{"formula": "InGaZnO4 (amorphous, quench rate = 3 K/ps)", "case": "18 non-hydroxyl O atoms (those within 4 Å of the defect) at an O vacancy holding two H (charge +2; as one H on metal and a hydroxyl; the missing O was bonded to 2 In and 1 Zn; nearest metals In at 2.1 Å, Zn at 2.1 Å, In at 2.2 Å, Ga at 2.9 Å and Zn at 3.4 Å)", "xc": "r2SCAN", "remark": "not checked against measurements; a learned potential made the glass; without the cell's charged background, about 0.2 eV higher per unit of positive charge", "mean initial-state O 1s binding-energy shift (relative to the same atoms without the defect) [eV]": 0.18}
{"formula": "amorphous In-Ga-Zn-O (In:Ga:Zn = 1:3:6)", "case": "11 O atoms (those within 4 Å of the defect) at interstitial H (charge -1; as H on metal; nearest metals Zn at 1.6 Å, Zn at 1.7 Å, Zn at 2.7 Å, Zn at 3.0 Å and Zn at 3.0 Å)", "xc": "r2SCAN", "remark": "not checked against measurements; a learned potential made the glass; usually not the lowest form at this charge; without the cell's charged background, about 0.2 eV higher per unit of positive charge", "mean initial-state O 1s binding-energy shift (relative to the same atoms without the defect) [eV]": -0.19}
{"formula": "amorphous In-Ga-Zn-O (In:Ga:Zn = 2:1:1)", "case": "12 O atoms (those within 4 Å of the defect) at an O vacancy (charge 0; the missing O was bonded to 1 In, 1 Ga and 1 Zn; nearest metals Ga at 1.5 Å, In at 1.7 Å, Zn at 2.0 Å, Ga at 3.1 Å and Zn at 3.5 Å)", "xc": "r2SCAN", "remark": "not checked against measurements; a learned potential made the glass", "mean initial-state O 1s binding-energy shift (relative to the same atoms without the defect) [eV]": 0.01}
{"formula": "amorphous ternary oxide containing indium and gallium in a mole ratio of 1 to 2", "case": "13 O atoms (those within 4 Å of the defect) at an O vacancy holding one H (charge -1; as H on metal; the missing O was bonded to 2 In and 2 Ga; nearest metals Ga at 1.9 Å, Ga at 2.4 Å, In at 2.5 Å, In at 2.6 Å and In at 2.7 Å)", "xc": "r2SCAN", "remark": "not checked against measurements; a learned potential made the glass; metals trap two of the electrons, and in HSE06 such forms are almost never as stable as charge +1; without the cell's charged background, about 0.2 eV higher per unit of positive charge", "mean initial-state O 1s binding-energy shift (relative to the same atoms without the defect) [eV]": 0.08}
{"formula": "amorphous ternary oxide containing indium and gallium in a mole ratio of 2 to 1", "case": "16 O atoms (those within 4 Å of the defect) at an O vacancy holding one H (charge -1; as H on metal; the missing O was bonded to 3 In and 1 Ga; nearest metals In at 1.7 Å, Ga at 2.2 Å, In at 2.2 Å, Ga at 2.5 Å and Ga at 3.5 Å)", "xc": "r2SCAN", "remark": "not checked against measurements; a learned potential made the glass; metals trap two of the electrons, and in HSE06 such forms are almost never as stable as charge +1; without the cell's charged background, about 0.2 eV higher per unit of positive charge", "mean initial-state O 1s binding-energy shift (relative to the same atoms without the defect) [eV]": 0.14}
{"formula": "amorphous In-Ga-Zn-O (In:Ga:Zn = 2:2:1)", "case": "12 non-hydroxyl O atoms (those within 4 Å of the defect) at interstitial H (charge +1; as a hydroxyl; nearest metals Ga at 2.4 Å, In at 2.5 Å, Zn at 2.8 Å, Ga at 2.9 Å and In at 3.4 Å)", "xc": "r2SCAN", "remark": "not checked against measurements; a learned potential made the glass; without the cell's charged background, about 0.2 eV higher per unit of positive charge", "mean initial-state O 1s binding-energy shift (relative to the same atoms without the defect) [eV]": 0.12}
{"formula": "amorphous ternary oxide containing indium and gallium in a mole ratio of 1 to 1", "case": "12 O atoms (those within 4 Å of the defect) at an O vacancy holding one H (charge +1; as H on metal; the missing O was bonded to 3 In; nearest metals In at 2.0 Å, In at 2.2 Å, In at 2.5 Å, Ga at 3.4 Å and In at 3.4 Å)", "xc": "r2SCAN", "remark": "not checked against measurements; a learned potential made the glass; without the cell's charged background, about 0.2 eV higher per unit of positive charge", "mean initial-state O 1s binding-energy shift (relative to the same atoms without the defect) [eV]": 0.20}
{"formula": "amorphous In-Ga-Zn-O (In:Ga:Zn = 5:1:3)", "case": "13 O atoms (those within 4 Å of the defect) at interstitial H (charge -1; as H on metal; nearest metals In at 1.8 Å, Ga at 2.0 Å, Ga at 2.6 Å, Zn at 2.8 Å and In at 3.4 Å)", "xc": "r2SCAN", "remark": "not checked against measurements; a learned potential made the glass; usually not the lowest form at this charge; without the cell's charged background, about 0.2 eV higher per unit of positive charge", "mean initial-state O 1s binding-energy shift (relative to the same atoms without the defect) [eV]": -0.08}
{"formula": "amorphous In-Ga-Zn-O (In:Ga:Zn = 3:1:2)", "case": "11 O atoms (those within 4 Å of the defect) at interstitial H (charge -1; as H on metal; nearest metals In at 1.7 Å, Ga at 2.9 Å, In at 3.0 Å, In at 3.4 Å and In at 3.4 Å)", "xc": "r2SCAN", "remark": "not checked against measurements; a learned potential made the glass; usually not the lowest form at this charge; without the cell's charged background, about 0.2 eV higher per unit of positive charge", "mean initial-state O 1s binding-energy shift (relative to the same atoms without the defect) [eV]": -0.03}
{"formula": "Hf0.5Zr0.5O2/SiO2 (IL)/Si(001)", "case": "model's 2 O atoms bonded to one Si and one Zr in the amorphous Hf0.5Zr0.5O2 in a stack", "xc": "PBEsol on HSE06 geometries", "remark": "atoms' shifts narrowly missed their lab check; one small model of the interface; includes this model's interface dipole", "mean initial-state O 1s binding-energy shift (relative to the mean line inside the amorphous SiO2 on the channel's upper face) [eV]": -0.72, "lowest initial-state O 1s binding-energy shift (relative to the mean line inside the amorphous SiO2 on the channel's upper face) [eV]": -1.03, "highest initial-state O 1s binding-energy shift (relative to the mean line inside the amorphous SiO2 on the channel's upper face) [eV]": -0.42}
{"formula": "amorphous In-Ga-Zn-O (In:Ga:Zn = 2:1:2)", "case": "91 O atoms, pristine, quenched model 4", "xc": "r2SCAN", "remark": "not checked against measurements; a learned potential made the glass", "mean initial-state O 1s binding-energy shift (of the 6 bonded to 2 In and 1 Ga, relative to the mean of all) [eV]": -0.11, "mean initial-state O 1s binding-energy shift (of the 13 bonded to 2 In, 1 Ga and 1 Zn, relative to the mean of all) [eV]": 0.18, "mean initial-state O 1s binding-energy shift (of the 4 bonded to 2 In and 1 Zn, relative to the mean of all) [eV]": -0.36, "mean initial-state O 1s binding-energy shift (of the 8 bonded to 2 In and 2 Zn, relative to the mean of all) [eV]": 0.02, "mean initial-state O 1s binding-energy shift (of the 4 bonded to 3 In, relative to the mean of all) [eV]": -0.40, "mean initial-state O 1s binding-energy shift (of the 10 bonded to 3 In and 1 Zn, relative to the mean of all) [eV]": -0.03}
{"formula": "amorphous Ga2O3", "case": "108 O atoms, defect-free, quenched sample 1", "xc": "r2SCAN", "remark": "not checked against measurements; a learned potential made the glass", "mean initial-state O 1s binding-energy shift (of the 98 bonded to 3 Ga, relative to the mean of all) [eV]": 0.00, "mean initial-state O 1s binding-energy shift (of the 9 bonded to 4 Ga, relative to the mean of all) [eV]": 0.06}